{"compound": "In₂Se₄Sr", "space_group": "Cccm, orthorhombic", "method": "r2SCAN+rVV10", "electrons per atom (filled shells, In 5s)": 1.0, "band centre from the valence band top (filled shells, In 5s) [eV]": -5.49, "electrons per atom (filled shells, In 5p)": 1.6, "electrons per atom (filled shells, Se 4p)": 4.8, "band centre from the valence band top (filled shells, Se 4p) [eV]": -1.70}